formula  symmetry  case  theory  remark  result
palladium (Pd)  No. 225  Ir on Pd's site at the 1/2⟨110⟩ edge dislocation, slip vector 1/2⟨110⟩ on (111), line sense along ⟨112⟩, one defect per 9.5 Å of dislocation length  DFT (PBEsol)  -  nearest-neighbor distance of Ir at the dislocation core 2.58 Å; q_Löwdin(Ir) at the dislocation core 0.18 e; distance of the lowest-energy site from the dislocation core centre 4.2 Å; percentage excess in Voronoi volume at its preferred site in the pristine core -2.2 %
amorphous In-Ga oxide (In:Ga = 2:1)  -  O atom (bonded to 2 In and 2 Ga; 3.54 Å from the defect) at interstitial H (charge -1; as H on metal; nearest metals In at 1.8 Å, In at 2.0 Å, In at 2.1 Å, Ga at 3.2 Å and In at 3.5 Å)  DFT (r2SCAN)  not checked against measurements; a learned potential made the glass; usually not the lowest form at this charge; without the cell's charged background, about 0.2 eV higher per unit of positive charge; with the core hole its sign may differ  O 1s binding energy shift without final-state effects, relative to the O average in the defect-free film 0.85 eV; initial-state O 1s core-level shift (CLS) from the same atom's binding energy in the pristine structure 0.29 eV
titanium nitride (TiN)  No. 225  cleavage through a sheet of interstitial B in the (100) plane, 1 B per 4 primitive 2D cells (2.79 nm⁻²), neutral cell, cleavage plane between layers 2.12 Å apart, both faces expose Ti and N  RPBE on rescaled r²SCAN geometries  not checked against measurements; may be of another magnetic state  change in relaxed cleavage energy per boron atom (energy of segregation from the crystal to the cleaved surface, negative means embrittlement) -2.80 eV; relaxed (W_sep − W_sep,pure)/W_sep,pure -60.0 %; ideal work of separation to form two relaxed surfaces 0.817 J m-2
Ni occupying Ti sites at the (131) twin plane in C54 TiSi₂  -  1.37 nm⁻² solute, setting a < b < c  r²SCAN + Landauer transport  this method missed its lab check on pure metals' clean boundaries; may not be converged  ΔγGB (specific resistance change from the clean GB) 0.17 fΩ m²; RA product 2.11 fΩ m²; average electron reflection coefficient 56.8 %; Landauer conductance divided by cross-sectional area 0.2695 ×10¹⁵ S/m²